formula  symmetry  functional  D(EF) [per eV per atom]
In2 La8 Pt1  No. 12  r2SCAN  0.87
Mn6 Nb1 Ti5  No. 71  r2SCAN  0.77
Ba2Pt6GeB  R-3m  r2SCAN  0.24
Sr2Pd2Ge3  Cmcm  r2SCAN  0.43
Au4 Ba2 Ge3 Pd1  No. 115  r2SCAN  0.47
Ag1 Au4 Ba2 Ga3  No. 115  r2SCAN  0.48
Co7 La2  No. 166  r2SCAN  0.90
Ge1 Ni1  No. 191  r2SCAN  0.59